DFT-PBEsol run on Mg4As3 (I-43d), neutral Mg vacancy, 56-atom cell finished: density of states N(E) averaged over approximately E_F ± 0.4 eV = 0.527 states/eV per atom
SCAN+rVV10 run on FeB2, (10-10) surface slab, ≈10 Å thick, Fe → Mn substitution at the outermost Fe sites (remark: doubtful) finished: density of states N(E) averaged over approximately E_F ± 0.2 eV = 0.271 states/eV per atom, spin polarization P close to the Fermi level = -20.81 %, largest on-site spin moment = 1.901 μ_B
LAK run on ordered Ba0.5Sr0.5Al2 (F-43m, No. 216), neutral aluminum vacancy, cell size N_atoms = 24 finished: density of states N(E) averaged over approximately E_F ± 0.4 eV = 0.465 states/eV per atom
HISS run on La13Zn2 (P-1, No. 2), neutral zinc vacancy, cell size N_atoms = 30 finished: density of states N(E) averaged over approximately E_F ± 0.4 eV = 1.097 states/eV per atom
PET-OMat-S (machine-learned potential) run on ordered WPd6In0.5Ga0.5 (I4/mmm, No. 139) finished: ΔE_f = -0.3 eV/atom
rMS-RPBEl run on SnAs (R3m), sheet, 3 layers finished: E_vac − E_VBM = 4.6 eV
r²SCAN+rVV10 run on rhombohedral Ni3C, oxygen replacing carbon, 1 out of 8 finished: density of states N(E) averaged over approximately E_F ± 0.4 eV = 0.612 states/eV per atom
DFT-HSE06 run on HfSe3 (P21/m, No. 11), nickel replacing selenium (site 1 of 3), 1 out of 24 (remark: doubtful: it includes the strain energy of another functional's geometry) finished: substitution energy E_sub = 0.8 eV
DFT-r2SCAN run on ordered Si0.5Ge0.125Sn0.375 (Pmm2, No. 25), gallium replacing silicon (site 3 of 3), 1 out of 16 finished: density of states N(E) averaged over approximately E_F ± 0.4 eV = 0.162 states/eV per atom
r²SCAN+rVV10 run on In4GaPAs4 (Cm), (010) surface, 4.2 Å film finished: specific surface energy = 0.6 J m-2
r²SCAN+SOC run on ordered TaW0.5Mo0.5 (Fm-3m, No. 225) finished: density of states N(E) averaged over approximately E_F ± 0.4 eV = 0.738 states/eV per atom
DFT-HSE06 run on Ir2NiGe4 (C2/m, No. 12), (001)-oriented surface, d_slab = 11.1 Å finished: density of states N(E) averaged over approximately E_F ± 0.2 eV = 0.353 states/eV per atom
TM run on Hf4Co7Ge6 (Im-3m), Ta substituting for Hf, 1 in 8 finished: density of states N(E) averaged over approximately E_F ± 0.4 eV = 0.584 states/eV per atom
DD-PBE0 run on MgC2 (P42/mnm, No. 136), ruthenium replacing magnesium, 1 out of 16 finished: computed width of the largest electronic gap close to E_F = 3.686 eV, computed occupied-unoccupied gap = 3.686 eV
r²SCAN+rVV10 run on CrRh2 (Cmcm, No. 63), (010)-oriented surface, d_slab = 20.5 Å finished: specific surface energy = 3.4 J m-2
DFT-r2SCAN run on orthorhombic YNiO3, chromium replacing yttrium, 1 out of 8 (remark: doubtful: the cells may differ in a second way, such as a distortion that only some of them made, so their differences needn't come from the stated change) finished: density of states N(E) averaged over approximately E_F ± 0.4 eV = 0.132 states/eV per atom, spin polarization P close to the Fermi level = 97.90 %